DFT results

Al2 Li1 Rh1 (Fm-3m, #225), neutral aluminum antisite on the rhodium site (Al<sub>Rh</sub>), relative to the pure elements, supercell of 32 atoms | DFT (PBE) (remark: doubtful: it includes the strain energy of another functional's geometry) | defect formation energy 2.17 eV
MgCu2-type LuAl<sub>2</sub>, neutral lutetium vacancy defect (v<sub>Lu</sub>), Al-rich limit, 24-atom supercell | r2SCAN meta-GGA (remark: doubtful) | defect formation energy 0.61 eV